Calculated properties

compound  symmetry  functional  result
YbP5  P21/m  r2SCAN  Yb-projected spin moment magnitude from a calculation with spin-orbit coupling 0.35 μB
Ni3Ir2Ga3  Cmmm  r2SCAN  average volume per atom 12.7 Å³/atom
NaAgIrF6  P-31c  r2SCAN  Na-site Vzz 0.70 ×10²¹ V/m²; sodium electric field gradient (EFG) asymmetry parameter 0.00; size of the Na NMR quadrupolar coupling CQ 1.76 MHz; highest nuclear quadrupole resonance frequency of sodium 0.879 MHz; Ag-site Vzz -4.69 ×10²¹ V/m²; silver electric field gradient (EFG) asymmetry parameter 0.15
C16H21AlClN  P-1  r2SCAN+rVV10  heat of formation -0.15 eV/atom
Eu2AsI  R-3m  r2SCAN+rVV10  average Bader volume of Eu 22.1 Å³; average Bader volume of As 39.3 Å³; average Bader volume of I 45.9 Å³
UOs4P12  Im-3  r2SCAN  DOS(EF) 0.040 per eV per atom
KMn2O4  P-1  r2SCAN+U  compression modulus 84 GPa
RbPaWO6  Imma  r2SCAN  me* 1.00 m0
FeVSbO6  P42nm  HSE06  largest magnitude of the magnetisation integrated over one Fe-centred atomic sphere 4.05 μB; largest magnitude of the magnetisation integrated over one V-centred atomic sphere 0.81 μB
HgInSI  P3m1  r2SCAN+rVV10  conduction-band effective mass parallel to the ab plane 0.18 m0; electron mass parallel to the c-axis 0.16 m0
ytterbium chromite  Pnma  r2SCAN+U  total magnetic moment per atom 0.00 μB per atom
CuRh5S8  F-43m  r2SCAN  ⟨q_Bader⟩(Cu) 0.60 e; ⟨q_Bader⟩(Rh) 0.58 e; ⟨q_Bader⟩(S) -0.44 e
Au5SnGe  P4/mmm  r2SCAN  compression modulus 106 GPa
Sr2Ca6Mn7FeO24  Amm2  r2SCAN+U  partial DOS of Sr 4d states at EF per eV and Sr atom 0.003; partial DOS of Ca 3d states at EF per eV and Ca atom 0.004; partial DOS of Mn 3d states at EF per eV and Mn atom 0.015; partial DOS of Fe 3d states at EF per eV and Fe atom 0.14; partial DOS of O 2p states at EF per eV and O atom 0.12
In9Ga2Bi  P4/mmm  r2SCAN  average volume per atom 25.6 Å³/atom
K2CaMgF6  P4/mmm  r2SCAN shifted to the HSE06 gap  long-wavelength refractive index 1.41; ε∞ 1.98; index of refraction at 589 nm 1.41; long-wavelength Δn 0.004; birefringence at a wavelength of 589 nm 0.004; Abbe value 110
CaScPt2Ga2  P-3m1  r2SCAN  heat of formation -1.05 eV/atom
YFe3Co2  P6/mmm  r2SCAN  R at λ = 450 nm 57 %; R at λ = 550 nm 56 %; R at λ = 633 nm 56 %; R at λ = 650 nm 57 %
SrY2Ni9  R-3m  r2SCAN  log-log slope of magnetic moment versus volume 2.01; bulk modulus B 129 GPa
ScNi2Si  P63/mmc  r2SCAN  ε2^inter(3 eV) 10; ε2^inter(5 eV) 8.9
Mg6RhAg  I4/mmm  r2SCAN  ε2^inter(3 eV) 8.8; ε2^inter(5 eV) 2.2
HfTaFe4  F-43m  r2SCAN  spontaneous magnetization 1.04 T; spin polarization at EF -2 %
MnGe  P6/mmm  r2SCAN  average Bader volume of Mn 11.3 Å³; average Bader volume of Ge 19.1 Å³
Tl2SnCl2F2  I4/mmm  r2SCAN+rVV10  me* 0.73 m0